First-principles data

r2SCAN+rVV10 gives the band of the Si-O stretch of OH bonded to Si (mixed with the motion of the slab's own bonds; the higher in wavenumber of 2 such; one mode per cell) at the reacting site before the step O-HfI3* + H2O → O-HfI2(OH)* + HI (earlier: HfI4 binds at O-H and loses I as HI) on α-cristobalite SiO2(101) slab bearing 4.9 single silanols (≡Si-OH) per square nanometer of surface (slab model with a cell area of 1.6 nm²) a d_avg of the bonds involved in the stretching mode of 1.612 angstrom, an axial component of the bond's Cartesian interatomic force constant of 29.5 eV/Å² and a proportion of the band due to the named motion of 75 %.